Formula, System, Functional, Remark, Result
interstitial O near the interface of amorphous Al2O3 on amorphous InGa3Zn2O8, "0.9 Å into the amorphous InGa3Zn2O8 from interface 2, bonded to 1 Al + 1 Ga + 1 O at charge +2, bonded to 1 Ga + 1 In + 1 Zn at charge -2", HISS, one site in one model; shallow levels aren't counted; includes a wider rearrangement of the stack; the defect moves or rebonds away from this site; its depth differs with its charge, stable charge state q at EF = EV (amorphous InGa3Zn2O8) 2 e; stable charge q with the Fermi energy at the amorphous InGa3Zn2O8 conduction-band edge -2 e
an adatom of H on free-standing monolayer MoS2 (2H) under 2% biaxial compression, -, HSE06, such values missed their lab check, (+1/0) level relative to the valence band maximum 1.24 eV; (+1/0) level's depth below the conduction band minimum 1.26 eV; (+1/0) transition level referenced to vacuum -5.04 eV; (0/-1) level relative to the valence band maximum 2.08 eV; (0/-1) level's depth below the conduction band minimum 0.42 eV; (0/-1) transition level referenced to vacuum -4.20 eV
tetragonal rutile tin(IV) oxide, "vacancy-H pair (V_Sn–H_i), charge -3, atom: Sn with 6 O at 1.95 to 2.16 Å, 3.1 Å from the defect", r2SCAN ΔSCF, "such values missed their lab check, which had only other elements", Sn 3d core-level binding energy shift from the defect-free crystal -1.64 eV; initial-state Sn 3d binding-energy shift with respect to the pristine crystal -1.63 eV; ΔEB(Sn 3d) due to final-state effects (vs. the pristine host) -0.01 eV
H2O on Ni/Si-terminated NiSi(111), -, optB88-vdW//rev-vdW-DF2, the same calculation in rev-vdW-DF2 missed its lab check on binding energies, "harmonic-oscillator adsorption free energy at 10 Pa, 200 °C 0.56 eV; harmonic-oscillator adsorption free energy at 10 Pa, 300 °C 0.78 eV; harmonic-oscillator adsorption free energy at 10 Pa, 400 °C 0.99 eV"
Al(CH3CH(CH2)CH3)2(Me-amd) adsorbed on Al/Ni-terminated NiAl(110), "Me-amd: N,N'-dimethylacetamidinate", rev-vdW-DF2, -, ZPE change on adsorption 0.04 eV; q_ads (Bader) -0.47 e; work function shift on adsorption at 1 adsorbate per 1.64 nm² -0.81 eV; highest-frequency harmonic mode of the adsorbate 3093 cm-1
free pair of neutral sulfur and barium atoms, lowest electronic state found, scalar-relativistic r2SCAN, -, highest occupied molecular orbital energy at a separation of 0.6 Å -3.94 eV; highest occupied molecular orbital energy at a separation of 0.7 Å -4.09 eV; highest occupied molecular orbital energy at a separation of 0.8 Å -3.60 eV; highest occupied molecular orbital energy at a separation of 0.9 Å -4.15 eV; highest occupied molecular orbital energy at a separation of 1 Å -3.24 eV; highest occupied molecular orbital energy at a separation of 1.1 Å -2.22 eV
α-cristobalite SiO2(101) surface with a single-silanol density of 4.9 nm⁻², "reaction La-O-H* + Hf(NMe2)4 → La-O-Hf(NMe2)3* + HNMe2 (next cycle's ligand exchange; following O-H* + LaCp3 → O-La(C5H5)2* + CpH and then O-La(C5H5)2* + H2O → O-La(C5H5)(OH)* + CpH and then O-La(C5H5)(OH)* + H2O → O-La(OH)2* + CpH; the grafted La is bonded to two O and two OH of the surface), 1.63 nm² cell", HSE06-D3(BJ)//r2SCAN+rVV10, r2SCAN+rVV10 missed its lab check on barriers; a barrierless path may exist; a lower path may exist, "ΔETS with reactants at infinite separation as reference -1.77 eV; reverse reaction barrier relative to the adsorbed product state 1.17 eV; overall reaction barrier, maximum energy rise from any state to a subsequent state, including product desorption 1.14 eV"
the reaction Si3H8* → SiH3SiH2SiH2* + H* on Si-terminated NiSi2(111), -, optB88-vdW//rev-vdW-DF2, the same calculation in rev-vdW-DF2 missed its lab check, activation energy from the adsorbed reactant 0.82 eV; apparent activation energy relative to the gas-phase reactant 0.19 eV